{"compound": "Ru3Ge", "space_group": "P4/mmm", "method": "PBEsol", "ρ_calc [g/cm3]": 11.63, "signed distance to the hull of all other phases (positive above) [meV/atom]": 164, "DOS(E_F) [per eV per atom]": 0.69}
{"compound": "In8TiSi7O28", "space_group": "Cm", "system": "no spin", "method": "B3LYP", "ρ_calc [g/cm3]": 4.88}
{"compound": "BiZr15O32", "space_group": "P1", "method": "PBE0", "ρ_calc [g/cm3]": 6.10}
{"compound": "Hf2CoAs", "space_group": "P21/m", "method": "r2SCAN", "ρ_calc [g/cm3]": 11.91, "signed distance to the hull of all other phases (positive above) [meV/atom]": 23, "E_coh [eV/atom]": 5.84, "DOS(E_F) [per eV per atom]": 0.51}
{"compound": "Na12Co4NbO4(CO3)4(PO4)3", "space_group": "P1", "method": "HSE06", "ρ_calc [g/cm3]": 3.16, "signed distance to the hull of all other phases (positive above) [meV/atom]": 16}
{"compound": "Ca2OsAl3", "space_group": "P6_3/mmc", "method": "r2SCAN", "ρ_calc [g/cm3]": 4.92, "signed distance to the hull of all other phases (positive above) [meV/atom]": 13, "E_coh [eV/atom]": 4.25, "DOS(E_F) [per eV per atom]": 0.47}
{"compound": "Ag8Zn4Al", "space_group": "C2/m", "system": "no spin", "method": "r2SCAN", "ρ_calc [g/cm3]": 9.18, "E_coh [eV/atom]": 2.52, "DOS(E_F) [per eV per atom]": 0.245}
{"compound": "ordered Mg0.5Cd0.25Zn0.25S", "space_group": "I-42m", "method": "r2SCAN", "ρ_calc [g/cm3]": 3.28, "signed distance to the hull of all other phases (positive above) [meV/atom]": 22, "E_coh [eV/atom]": 3.49}